Crystal, Space group, Case, Functional, Bulk modulus [GPa], expt.
rhombohedral Ba3Y4O9, R-3c, -, r²SCAN, 114, -
rhombohedral Na2Zn15Al2, R-3m, -, PBEsol, 71, -
triclinic KNaSb2Se4, P1, -, r2SCAN+rVV10, 17, -
InN, R3m, -, r²SCAN, 140, "InN (wurtzite, P63mc): bulk modulus = 125.5 GPa (fitted with unusually high pressure derivative 12.7, angle-dispersive X-ray diffraction)"
monoclinic TlVCl6, C2/c, -, r2SCAN+rVV10, 22, -
LiNiGa, P-3m1, -, r²SCAN, 96, -
Sc3GeSe2, Immm, -, r²SCAN, 84, -
tetragonal Hf2Co, I4/mcm, no spin, r²SCAN, 142, -
hexagonal LiBeP, P63mc, -, r2SCAN+rVV10, 80, -
Co10Al3B8, Immm, -, r²SCAN, 238, -
YZrO3, C2, -, r²SCAN, 168, -
orthorhombic MgSc2Zr2N5, Immm, -, r²SCAN, 223, -
monoclinic FeSbTe, P21/c, -, r²SCAN, 72, -
rhombohedral Li2Ti3N4, R-3m, -, r²SCAN, 177, -
orthorhombic Sc3As2Se, Immm, -, r²SCAN, 90, -
rhombohedral BiSb, R-3m, -, r2SCAN+rVV10, 37, -
rhombohedral YInN2, R-3m, -, r²SCAN, 175, -
triclinic Ca4CoHf5Ti5TaO28, P1, -, r2SCAN+rVV10, 183, -
monoclinic K5Na2LiSi8, P21, -, r²SCAN, 19, -
orthorhombic MgInSbSe, Pmn21, -, r2SCAN+rVV10, 45, -
Cu2AuTaTe4, P-3m1, -, r2SCAN+rVV10, 73, -
orthorhombic BeGa2O4, Pnma, -, r²SCAN, 198, -
monoclinic Ca2HfTaO6, P21/c, -, r²SCAN, 176, -
tetragonal ZrNb2WO4(AsO4)4, I4, -, r2SCAN+rVV10, 70, -